DFT results

RPBE predicts that the (001) surface of ZnMoTeO6 (space group P21212) (slab: large) has an OH adsorption energy using the revised PBE functional of Hammer, Hansen and Nørskov of 2.32 eV.
r2SCAN+rVV10 predicts that Pb15GdPS15 (space group I4mm, #107) has a ρ of 7.50 g cm⁻³, an energy relative to competing phases of 8 meV/atom and a cohesive energy of the solid of 3.87 eV/atom.
r2SCAN+rVV10 gives ordered GaSb0.75As0.25 (space group C2, #5) a ρ of 5.56 g cm⁻³, an energy relative to competing phases of 12 meV/atom and a cohesive energy of the solid of 3.19 eV/atom.
r2SCAN predicts that monoclinic thallium gallium sulfide has a theoretical lowest direct bandgap of 2.13 eV. Experimentally, it has a smallest direct gap of 2.62 eV (monoclinic, single crystal, low temperature, exciton peak plus estimated exciton binding energy, exciton absorption).
r2SCAN+U predicts that the (100) surface of crednerite CuMnO2 (on: cation) has a H2O adsorption energy (ΔE_ads) at a cationic metal or metalloid center of -0.43 eV, a NH3 adsorption energy (ΔE_ads) at a cationic metal or metalloid center of -0.53 eV and a H2O adsorption energy minus NH3 adsorption energy on a metal/metalloid cation of 0.10 eV.
r2SCAN gives Hf2PbN (space group P6_3/mmc, #194) a shear modulus of elasticity of 64 GPa and an elastic modulus of 168 GPa.
r2SCAN predicts that Th4TiN5 (space group Pmmn) has a shear modulus of elasticity of 101 GPa and an elastic modulus of 258 GPa.
HSE06 predicts that BaMg3Ga2Ge2O10Cl2 (space group C2, #5) has an enthalpy of formation of -2.28 eV/atom.
r2SCAN+rVV10 gives ordered Cs0.5K0.5Al3O2N2 (space group P-42_1m, #113) a shear modulus of elasticity of 43 GPa and an elastic modulus of 102 GPa.
HSE06+D3 predicts that WBSeS2 (space group R3m, #160) has a theoretical lowest direct bandgap of 2.28 eV, a theoretical E_g (with SOC) of 1.30 eV, a ρ of 6.95 g cm⁻³ and an energy relative to competing phases of 33 meV/atom.
r2SCAN predicts that MnFe2Al3 (space group Pmmm, #47) has a net magnetization of 0.00 μB/atom.
r2SCAN predicts that SrLaMgTaO6 (space group P2_1, #4) has a shear modulus of elasticity of 84 GPa and an elastic modulus of 212 GPa.